Computed values

Within RPBE at r2SCAN's lattice, the S_As–H_i complex in cubic gallium monoarsenide (charge 0, C3v symmetry) is found to have a H–Ga bond length at the defect (64-site supercell, single k-point) of 1.632 angstrom and a S–Ga separation averaged over 3 neighbours of the defect's sulfur atom (64-site supercell, single-k-point sampling) of 2.390 angstrom.